Simulation summary

Ca4HfO6 in R-3c by PBEsol -> theoretical band gap 3.63 eV
Ni2AsSb in P-6m2, under 2 GPa by PBEsol+SOC -> theoretical band gap 0.00 eV